Computed values

* Br9CaCs3Mg2 [P-3m1]: r2SCAN+rVV10 volume 32.3 Å³ per atom
* MgPt5Sb [P4/mmm]: r2SCAN Sb quadrupolar coupling magnitude 15.1 MHz, highest-frequency Sb NQR line 4.53 MHz
* ClF3Sr2 [P-3m1]: r2SCAN distance between the nearest strontium and fluorine atoms 2.42 angstrom, smallest fluorine–fluorine separation d_min 2.68 angstrom, distance between the nearest strontium and chlorine atoms 3.20 angstrom
* C12H24S4 [P21]: r2SCAN+rVV10 volume 9.2 Å³ per atom